Calculated properties

α-cristobalite SiO2(101) surface with 4.9 single silanol groups per nm², O atom (bonded to O and Si of the surface) of adsorbed atomic O, θ = 0.61 nm⁻² | HSE06 ΔSCF on r2SCAN+rVV10 geometries (remark: its lab check passed, but had no case like this; at best metastable, as a reacted form is lower; a bond of the surface opens; less sure, as electrons probably drifted into a level that the hole pulls down) | O 1s XPS binding energy referred to the vacuum level of the surface before adsorption and calibrated to a single measured peak 539.00 eV | XPS chemical shift of O 1s from the substrate component 1.05 eV
the aqueous cleavage of the Ge-O bond of Ge(OH)3-OH by HCl, 3 further explicit waters, etchant at 1 mol/L, its parts already together, associative path | LC-ωPBE-D3(BJ)/SMD//B3LYP-D4 (remark: this method missed its lab check; the change with temperature is unreliable) | base-10 logarithm of the per-bond Eyring rate in s⁻¹ at 80 °C and a pre-associated etchant concentration of 1 mol L⁻¹ 6.7
amorphous Ga-Zn-O with Ga:Zn = 1:2, O atom (bonded to 1 Ga and 3 Zn at 1.87 to 2.14 Å), pristine, quenched model 1 | LAK on r2SCAN geometries (remark: such values missed their lab check; a learned potential made the glass) | ¹⁷O quadrupolar coupling constant C_Q 3.13 MHz
pseudomorphic Pd on Ir(110) | r2SCAN+rVV10 (remark: this method missed its lab check on wetting) | energy released per atom on forming the first monolayer from free gas-phase atoms (positive if exothermic) 5.07 eV | first-monolayer subsurface energy relative to the surface overlayer, per atom (negative if burial is favoured) 1.12 eV
first intermediate in the aqueous cleavage of the Si-O bond of SiF3-OSi(OH)3 (a cluster model of SiO2) by water (helped by ethylenediamine), 3 further explicit waters, etchant at 1 mol/L, associative path; at this point: adduct | ωB97M-V/SMD//B3LYP-D4 | WBI(Si–O_leaving) 0.73 | intrinsic atomic orbital partial charge on the central silicon atom 2.04 e | leaving-oxygen IAO charge -1.03 e
gaseous Hf(NMe2)2(OEt)⁻, anion of: bis(dimethylamido)(ethoxo)hafnium | ωB97M-V//ωB97X-D3(BJ) | spin degeneracy of the electronic ground state 1
reaction 3 IrCp(CO)2(g) + 5 SiH3CH3(g) → Ir3Si5(s) + 3 CpH(g) + 5/2 C2H4(g) + 6 CO(g) + 17/2 H2(g) | RPBE//rev-vdW-DF2 (remark: this method missed its lab check, putting depositions too far uphill) | reaction energy (electronic) 3.34 eV | Gibbs free energy of reaction at 200 °C and 1 bar partial pressure of each gas -4.41 eV | Gibbs free energy of reaction at 300 °C and 1 bar partial pressure of each gas -5.84 eV | Gibbs free energy of reaction at 400 °C and 1 bar partial pressure of each gas -7.26 eV
monoclinic hafnium oxide (#14), Ag(Hf) center | DD-RSH-CAM (remark: less sure for a partly filled d or f shell) | trap level E_t − E_v (0/+1) 1.24 eV | trap depth E_c − E_t (0/+1) 5.54 eV | trap level E_t − E_v (-1/0) 1.52 eV | trap depth E_c − E_t (-1/0) 5.27 eV | trap level E_t − E_v (-2/-1) 2.42 eV | trap depth E_c − E_t (-2/-1) 4.36 eV